Br1 I3 Mg2 in Pm
functional: HSE06+D3
lattice constant a: 6.979 Å
unit-cell edge length b: 4.083 Å
cell length c: 7.048 Å
volumetric mass density: 4.210 g cm⁻³
mean NN distance: 2.806 Å
conventional unit cell angle β: 90.47 °

Ti2PdCu2Zn2 in R-3m
functional: PET-OMat-S (machine-learned potential)
elastic tensor component C44: 34.38 GPa
VRH Poisson's ratio: 0.356
polycrystalline longitudinal sound velocity: 4.791 km/s
polycrystalline shear wave velocity: 2.264 km/s
elastic Debye temperature θD: 312.6 K

Mn1 S6 Y2 Zr1 in R3, neutral interstitial S, 30-site supercell
functional: hybrid DFT (HSE06)
computed maximum gap around the Fermi energy: 2.326 eV
computed electronic gap between occupied and empty levels: 2.326 eV
net μ_spin per cell: 15 μB
largest on-site spin moment: 4.505 μB

Mg3WO6 in R-3
functional: DFT (PBEsol)
low-frequency dielectric constant: 20.7

Te1 Y8 in P-62m
functional: r2SCAN+rVV10
DOS within ~0.4 eV of EF: 1.123 states/eV per atom

Al2 Ba1 Si2 in I4/mmm
functional: DFT (LDA)
DOS within ~0.4 eV of EF: 0.264 states/eV per atom

Co3 Fe1 Ge1 in Cmcm, (010) face, film thickness 14.1 Å
functional: DFT (r2SCAN)
magnetization M: 1.44 Bohr magnetons per atom

orthorhombic Pt3Si
functional: PET-OMat-S (machine-learned potential)
mean atomic volume: 15.2 Å³/atom

Fe1 Pb1 Rh4 Sn1 Zn1 in I-4m2
functional: BEEF-vdW
magnetization M: 0.49 Bohr magnetons per atom

ZrCoSi in Pnma, (001) surface, 10.6 Å film
functional: hybrid DFT (HSE06)
computed energy gap: 0.00 eV

Ba1 In5 Y4 in P4/mmm, (110) face, film thickness 8.0 Å
functional: DFT (PBEsol)
work function: 3.57 eV

Ca4IrO6 in R-3c, Y substituting for Ca (8-fold site), 1 in 16
functional: hybrid DFT (HSE06)
computed maximum gap around the Fermi energy: 2.713 eV
computed electronic gap between occupied and empty levels: 0.260 eV
net μ_spin per cell: 3 μB
largest on-site spin moment: 0.557 μB

Fe2ZrO5 in Cmcm, neutral O vacancy (next to 2 Fe and 2 Zr), 48-atom cell
functional: hybrid DFT (HSE06)
net μ_spin per cell: 0.000 μB
largest on-site spin moment: 4.125 μB

CdPtGe in Pnma
functional: PET-OMAD-S (machine-learned potential)
remark: doubtful: it relaxed to a cell whose proportions differ from the given one's by over 8%
ΔHf: -0.34 eV atom⁻¹

SiC2N4 in Pn-3m
functional: MACE-MPA-0 (machine-learned potential)
bulk modulus: 113 GPa

Ti5Al11 in P4mm
functional: r2SCAN+SOC
DOS within ~0.4 eV of EF: 0.426 states/eV per atom